Simulation summary

- La6GaFeO2 (Fm-3m): PBEsol+SOC (remark: not the ground state; doubtful: the cell and its end members may not have kept one structure) formation energy referenced to the Pm-3m phases of La3GaO and La3FeO 9.070 meV atom⁻¹